Calculated properties

According to GGA-PBEsol, a Na-for-Si substitution in Ti3C2Si in P63/mmc (1 in 8) has a substitution energy E_sub of 3.16 eV. According to HSE, Mg2Hg3S4Se in I-4m2 has a calculated energy band gap of 1.40 eV.